At the r2SCAN+SOC level, conduction electrons in ErNiBC (space group P4/nmm) (remark: The undoped crystal's own electrons and holes change the coefficient by 10 μV/K or more up to 10²¹ per cm³ at 300 K, up to 10²¹ at 600 K and up to 10²¹ at 900 K, and the second set's often at heavier doping and lower temperature too. Those values, of which some even have their sign reversed, hang on the overlap, and on giving electrons and holes the same relaxation time. r2SCAN can close a real gap) shows a thermoelectric power at room temperature and a carrier density of 1e+18 cm⁻³ of -2 μV K⁻¹, a thermoelectric power at room temperature and a carrier density of 1e+19 cm⁻³ of -2 μV K⁻¹, a thermoelectric power at room temperature and a carrier density of 1e+20 cm⁻³ of -2 μV K⁻¹ and a thermoelectric power at room temperature and a carrier density of 1e+21 cm⁻³ of 2 μV K⁻¹.